Computed values

Within r²SCAN ΔSCF on r²SCAN+rVV10 geometries, an N atom (in C2H6N; bonded to 2 C, and to 2 Ru of the surface) of the adsorbed product of the step SiMe3(NMe2) → SiMe3* + NMe2* on Ru(0001) with one hcp-bound O atom per four top-layer Ru atoms (2×2 periodicity) (adsorbate coverage of 0.99 per nm²) (remark: its lab check passed, but had no case like this; the product may have lower forms) is found to have a binding energy of the N 1s photoemission line (zero at the Fermi level, calibrated using one measured line) of 398.38 eV.
a pair of neutral P and Y atoms in vacuum (lowest electronic state found, unrestricted calculation) was studied in scalar-relativistic r²SCAN, where its difference between the numbers of majority- and minority-spin electrons at 1.8 Å equals 0.00, its difference between the numbers of majority- and minority-spin electrons at 2 Å equals 0.00 and its difference between the numbers of majority- and minority-spin electrons at 2.2 Å equals 0.00.
The reaction OH* + triazole → C2H2N3* + H2O (triazole = 1,2,4-triazole) on amorphous Al2O3 surface with an OH density of 7.2 nm⁻² (simulation cell cross-section 1.11 nm²) was studied in ωB97M-V//r²SCAN+rVV10 (remark: r2SCAN+rVV10 missed its lab check on barriers; a lower path may exist; includes a surface proton's move; one patch of a glass that a learned potential made; other bonds change too; the slab has a lower form), where its Ea from the adsorbed state equals 1.01 eV.
Within RPBE ΔSCF on r²SCAN+rVV10 geometries, a surface Ti atom (bonded to 8 Si, and to C of the adsorbate; level with the adsorbate-free surface's top heavy atom) beside reacted octafluorocyclobutane (split into F (on Ti), C4F5 (on Ti) and 2 × F (on Si and Ti)) on pristine C54 TiSi2(001) (adsorbate coverage of 0.64 per nm²) (remark: its lab check passed, but had no case like this; the thin slab distorts; the surface is metastable, as it has a lower form; other products may be lower) is found to have an EB(Ti 2p3/2) − EB(substrate Ti 2p3/2) of 0.51 eV.
Within r²SCAN+rVV10//rev-vdW-DF2, adsorbed CH3NC(CH3)N on Al-terminated RuAl(100) (remark: the same calculation in rev-vdW-DF2 missed its lab check; the program warned about an electronic state) is found to have an E_form (ref. CH4(g), NH3(g), H2(g)) of 2.40 eV.
Within HSE06 hybrid DFT, V_C near the interface of 4H-SiC with SiO2 on both polar c-plane faces (5.8 Å into the 4H-SiC from interface 2, the C face, (000-1), of 4H-SiC against SiO2, at a site bonded to 4 Si, Fermi level at the VBM of 4H-SiC, against graphite) (remark: one site in one model; not checked against measurements) is found to have a ΔEf, charge state +2 of 1.65 eV, a ΔEf, charge state +1 of 3.24 eV, a ΔEf, charge state 0 of 4.92 eV, a ΔEf, charge state -1 of 7.65 eV and a ΔEf, charge state -2 of 10.31 eV.
Within HSE06 (partly with r²SCAN force constants) + T-matrix and Boltzmann transport, vanadium at the Ge position in zincblende Ge0.5Si0.5 (No. 216) (ordered structure, charge state -1, 2 unpaired electrons, free-carrier scattering neglected, defect concentration 1 × 10²⁰ cm⁻³) (remark: the same calculation in r2SCAN missed its lab check on dopants that give free carriers; leaves out scattering by the defect's spin or reorientation; from a small supercell, whose images affect the defect strongly; the real, disordered material conducts heat much less well) is found to have a κL (300 K, defect mass perturbation only) of 117 W/mK and a κL (300 K, defect IFC perturbation only) of 54.4 W/mK.
gaseous VCl3(SMe) (name: trichloro(methanethiolato)vanadium) was studied in binary-encounter-Bethe (BEB) theory on Hartree-Fock orbitals with an ωB97M-V threshold (remark: not checked against measurements; Hartree-Fock's electronic state may differ from DFT's), where its total electron ionization cross section at 70 eV equals 17.9 Å², its total electron ionization cross section at 100 eV equals 17.4 Å², its total electron ionization cross section at 200 eV equals 13.7 Å², its total electron ionization cross section at 500 eV equals 8.04 Å² and its total electron ionization cross section at 1000 eV equals 4.87 Å².